Formula & System & Theory & Isotropic part of the nitrogen-14 hyperfine tensor [MHz] & Dipolar hyperfine coupling T of ¹⁴N (A∥ = A_iso + 2T) [MHz] & e²Qq/h (¹⁴N) [MHz] & Atomic spin population (Voronoi partitioning) [electrons] \\
\hline
beta-N4Si3 & Ta_{i} defect, charge +3, spin 1, about S6 symmetry, nucleus: N with 3 Si at 1.78 to 1.80 Å and 1 Ta at 2.34 Å, 2.34 Å from the atom with the most spin, mean of 6 alike & PBEsol on HSE06 geometries & -0.73 & -0.31 & -0.83 & 0.032 \\